First-principles data

Compound; Space group; System; Functional; Remark; Result
Co; P63/mmc; ferromagnetically ordered; RPBE; -; clamped-ion bulk modulus under uniform strain 189 GPa
Ni3Al; Pm-3m; -; r2SCAN; run without spin, though r2SCAN would give the crystal moments; clamped-ion bulk modulus under uniform strain 203 GPa
W2N (amorphous); -; non-spin-polarized DFT; r2SCAN; "not checked against measurements; a learned potential made the glass; rough, from one cell"; bulk modulus 280 GPa
Ti; P63/mmc; -; r2SCAN; -; clamped-ion bulk modulus under uniform strain 117 GPa